Calculations on the reaction Mo(Cp)* + O* → Mo* + cyclo[CH(O)CHCHCHCH]* on Mo(110) with rev-vdW-DF2 (remark: the saddle has no imaginary mode on a rigid slab; the saddle is only one stage's, and another may be higher; a lower path, on which other bonds change too, may exist; the barrier may be far too high, as the path may not begin at the reactant's lowest pose; DFT didn't follow the whole path) yield a breaking Mo-C bond distance at the TS of 3.05 Å, a C-O separation at the saddle point for the nascent bond of 1.50 Å, a q_Bader(ads) at the TS of -1.68 e and a ΔZPE‡ (forward) of 0.05 eV.